O2 on Zr(0001), with oxygen at 1/2 ML
functional: PET-MAD (a learned potential, free layers: 2, layers: 4)
O2 dissociation barrier: 0.00 eV
energy change on dissociative chemisorption of O2: -13.5 eV

F-doped Ir Σ3(111) GB (substitution at the open site, 2-fold cell)
functional: PET-MAD (a learned potential, grain ang: 18, relaxed ang: 13)
per-defect segregation energy: -1.06 eV
grain boundary expansion: 1.01 Å